{"compound": "Br-terminated Si(100)-(2×1) (one Br per dimer atom)", "system": "etch step (*Si)2(*SiBr)SiBr + H2O(g) + H2O(g) → (*Si)2(*SiBr)Si(OH) + HBr(g) + H2O(g) (H2O replacing Br, with a second H2O as the proton's relay), lateral cell size: 1.18 nm²", "method": "transition-state theory on HSE06-D3(BJ)//r2SCAN+rVV10 with a ωB97M-V cluster correction", "remark": "r2SCAN+rVV10 missed its lab check on barriers; the products lie above the transition state", "log base 10 of the per-second reaction rate constant of the adsorbed species at 25 °C": -3.0, "log base 10 of the per-second reaction rate constant of the adsorbed species at 250 °C": 1.6, "log base 10 of the per-second reaction rate constant of the adsorbed species at 600 °C": 3.8}
{"compound": "5-coordinated surface site of GaF3 (01-12)", "system": "ligand transfer F* + Al(C2H5)3 → C2H5* + AlF(C2H5)2, which hands C2H5 to a top Ga atom (originally bonded to 5 F), in-plane supercell area: 2.01 nm2", "method": "transition-state theory on r2SCAN+rVV10", "remark": "this method missed its lab check on barriers; a lower path may exist; the products lie above the transition state", "log10 of the kinetic constant in s⁻¹ for the adsorbed molecule passing over the barrier at 150 °C": 8.1, "log10 of the kinetic constant in s⁻¹ for the adsorbed molecule passing over the barrier at 250 °C": 9.0, "log10 of the kinetic constant in s⁻¹ for the adsorbed molecule passing over the barrier at 350 °C": 9.6}